Formula & Case & Method & Remark & log10 of the uptake rate ratio of W(110) to SiO2 at 250 °C & log10 of the uptake rate ratio of W(110) to SiO2 at 350 °C \\
\hline
bare W(110) versus amorphous SiO2 with 4.1 OH per nm² & initial uptake of Hf(NO3)4 after the inhibitor acetylacetone (enol) (100 Pa; a layer with a one-molecule gap in each cell wherever it stays), precursor at 10 Pa & transition-state theory on r2SCAN+rVV10 (no better than guessing on published processes) & this method missed its lab check on sticking probabilities; first steps on ideal surfaces, not a film's selectivity; one patch of a glass that a learned potential made; the slab has a lower form; this approach missed its lab check on selectivity; uptake on W(110) may be too high & 2.6 & 3.2 \\